Simulation summary

Formula	Case	Theory	Remark	Result
near-interface V_Ga at Al2O3/Ga-terminated GaAs(001)	depth 0.8 Å into GaAs from interface 1 (top cation-terminated GaAs(001)/Al2O3 interface), bonded to 2 As and 2 O	DFT (r2SCAN)	one site in one model; a metastable level in HSE06; includes a wider rearrangement of the stack; not converged with the cell's size; the same calculation in HSE06 missed its lab check	transition level above valence band of GaAs (+1/0) 0.37 eV
H interstitial near the interface between HfO2 and Ga-terminated GaAs(001)	0.1 Å into the amorphous HfO2 from interface 2, the lower cation-terminated (001) face of GaAs against HfO2, bonded to 1 O at charge +1, bonded to 1 Ga + 1 Hf at charge -1	DFT (r2SCAN)	one site in one model; the same calculation in HSE06 missed its lab check	transition level above valence band of GaAs (+1/-1) 0.72 eV